We ran DFT-HSE06 on a (0001) slab of Ca3WN3 in P63/m (10.0 Å thick) (remark: doubtful: it includes the strain energy of another functional's geometry) and found that its E_surf is 0.55 J/m^2. We ran mBEEF on the (11-20) surface of CsICl6 in R-3m (5.0 Å film) (remark: doubtful: it includes the strain energy of another functional's geometry) and found that its E_surf is 0.07 J/m^2. When a (001) slab of Pd7Cu4In in P-1 (19.8 Å thick) is calculated with r2SCAN+SOC (remark: doubtful: it includes the strain energy of another functional's geometry), the E_surf is 1.54 J/m^2. When the (100) surface of VCo2NiSi5 in Imm2 (5.6 Å film) is calculated with SevenNet-0 (machine-learned potential), the E_surf is 1.39 J/m^2. When a (100) slab of YAgS2 in C2/m (13.0 Å thick) is calculated with DFT-HSE06, the E_surf is 0.33 J/m^2. We ran MACE-MPA-0 (machine-learned potential) on the (001) surface of V2Au in C2/m (11.8 Å film) and found that its E_surf is 1.35 J/m^2. When a (110) slab of V3Mn2Co in P4/mmm (4.0 Å thick) is calculated with DFT-PBEsol, the E_surf is 2.89 J/m^2. We ran N12 on a (110) slab of Sc2ZnGa in Fm-3m (7.0 Å thick) (remark: doubtful: it includes the strain energy of another functional's geometry) and found that its E_surf is 1.49 J/m^2. When a (001) slab of Cu2Al in Cmcm (10.6 Å thick) is calculated with DFT (LDA) (remark: doubtful: it includes the strain energy of another functional's geometry), the E_surf is 1.49 J/m^2. We ran DFT-PBEsol on a (010) slab of ZrNbNiP in P21/m (3.6 Å thick) and found that its E_surf is 2.43 J/m^2. When the (010) surface of SnZrS3 in Pnma (7.4 Å film) is calculated with SG4 (remark: doubtful: it includes the strain energy of another functional's geometry), the E_surf is 0.48 J/m^2. We ran DFT-HSE06 on a (101) slab of MgZr4Cu in P4/mmm (12.1 Å thick) (remark: doubtful: it includes the strain energy of another functional's geometry) and found that its E_surf is 1.82 J/m^2. When a (11-20) slab of MgHg3SeTe3 in R3m (11.3 Å thick) is calculated with r2SCAN+D4 (remark: doubtful: it includes the strain energy of another functional's geometry), the E_surf is 0.27 J/m^2. When the (101) surface of Pb2SSe in I41/amd (10.7 Å film) is calculated with r2SCAN+rVV10, the E_surf is 0.42 J/m^2. We ran r2SCAN+D3(BJ) on a (100) slab of LiCdPSe4 in I-4 (9.3 Å thick) and found that its E_surf is 0.38 J/m^2. We ran rMS-RPBEl on the (110) surface of Y4CoAg in C2/c (13.5 Å film) (remark: doubtful: it includes the strain energy of another functional's geometry) and found that its E_surf is 0.80 J/m^2.